Calculated properties

formula & space group & case & functional & remark & result \\
\hline
ScTe3 & - & neutral Sc vacancy (VSc) in a sheet, supercell size: 32 atoms & r2SCAN+SOC & doubtful & N(E) within ~0.4 eV of EF 0.397 states/eV per atom \\
Pd20Ag3Au & I4/mmm & - & hybrid DFT (HSE06) & - & N(E) within ~0.4 eV of EF 0.934 states/eV per atom \\
ordered In0.75Al0.25As & Amm2, #38 & Pb on the In site (PbIn) (site 1 of 2), site fraction 1/12 & PBEsol+D3 & doubtful: it includes the strain energy of another functional's geometry & substitution energy 1.17 eV \\
Hf4MnRh3 & P4/mmm & Pt substituting for Rh (next to 8 Hf and 6 Rh), 1 in 12 & rVV10 & - & N(E) within ~0.4 eV of EF 0.728 states/eV per atom \\